Calculated properties

bixbyite dysprosia, point defect Al_Dy, at the 8a Wyckoff position with 6 O nearest neighbours, average distance 2.28 Å; DFT-r2SCAN; nearest-neighbor Al-O distance (charge state +3) 1.77 Å; off-centre displacement of the Al atom at charge +3 0.63 Å; nearest-neighbor Al-O distance (charge state +1) 1.93 Å; off-centre displacement of the Al atom at charge +1 0.14 Å